First-principles data

Q: What does PBE+D3(BJ) give for the (110) surface of chalcopyrite MgSiN2 (space group I-42d) (4.9 Å film)?
A: The valence band maximum below the vacuum level is 5.08 eV.

Task: estimate the MACE-MPA-0 (machine-learned potential) result for a neutral native C interstitial (C_i) in Nb2SC MAX phase (space group P63/mmc) (32-atom cell, μi = μi(pure element)).
Answer: E_form 2.93 eV